Calculated properties

α-cristobalite SiO2(101) slab bearing 4.9 single silanols (≡Si-OH) per square nanometer of surface, band of the rock of CH3 bonded to C (the higher in wavenumber of 2 such; one mode per cell) at the reacting site after the step O-H* + Hf(MeCp)2Me(OMe) → O-Hf(MeCp)Me(OMe)* + MeCpH, 1.6 nm² per periodic cell
functional: rev-vdW-DF2
remark: such values missed their lab check in r2SCAN+rVV10; the product may have lower forms
harmonic wavenumber: 1015 cm-1

monoclinic ZrO2, pair made of a scandium atom occupying a zirconium lattice site and a silicon atom occupying a zirconium lattice site, charge -1, C1 symmetry, local vibrational mode: the 2nd highest of 3
functional: r2SCAN
remark: its lab check passed, but had no case like this
harmonic wavenumber: 873 cm-1
harmonic wavenumber (³⁰Si in place of ²⁸Si at the defect's Si): 870 cm-1

β-Si3N4(0001) with 6.0 NH2 and 6.0 NH per nm², band of the bend of CH bonded to two C and Ru (the 6th highest in wavenumber of 7 such; 2 modes per cell) at the reacting site after the step Ru(chd)(CO)3 → Ru(chd)(CO)2* + CO (chd = 1,3-cyclohexadiene), 1.5 nm² cell
functional: r2SCAN+rVV10
remark: such values missed their lab check in r2SCAN+rVV10; the product may have lower forms
harmonic wavenumber (intensity-weighted mean): 928 cm-1
harmonic wavenumber with D in place of H: 714 cm-1

clean (0001) surface of ruthenium, band of the antisymmetric N-C stretch of CH3 bonded to N (mixed with the rock of CH3 bonded to N; one mode per cell) at the reacting site after the step SiMe3* → SiMe2* + Me* (earlier: SiMe3(NMe2) dissociates at its bond to NMe2), 1.0 nm² per periodic cell
functional: rev-vdW-DF2
remark: such values missed their lab check in r2SCAN+rVV10; the product may have lower forms
harmonic wavenumber: 1108 cm-1

hydroxylated monoclinic HfO2(-111), with 2.3 terminal OH and 2.3 bridging OH per nm², band of the torsion of OH bonded to Hf (mixed with the Hf-O stretch of OH bonded to Hf; one mode per cell) at the reacting site before the step O-H* + AlMe3 → O-AlMe2* + CH4, 1.3 nm² cell
functional: r2SCAN+rVV10
remark: such values missed their lab check in r2SCAN+rVV10
harmonic wavenumber: 533 cm-1

Si(100)-(2×1) with 0.5 ML NH2 and 0.5 ML H (one of each on every dimer, NH2 all on one side of the row), band of the symmetric N-H stretch of NH2 bonded to Hf and Si (one mode per cell) at the reacting site after the step N-H* + Hf(NEtMe)4 → N-Hf(NEtMe)3* + HNEtMe, 1.2 nm² per periodic cell
functional: PBEsol
remark: the product may have lower forms
harmonic wavenumber: 3304 cm-1

AlN(10-10), with one OH on each top Al and one H on each top N, band of the O-H stretch of weakly hydrogen-bonded OH bonded to Al (one mode per cell) at the reacting site after the step O-H* + Hf(NMe2)4 → O-Hf(NMe2)3* + HNMe2, 0.9 nm² cell
functional: rev-vdW-DF2
remark: the product may have lower forms
harmonic wavenumber: 3679 cm-1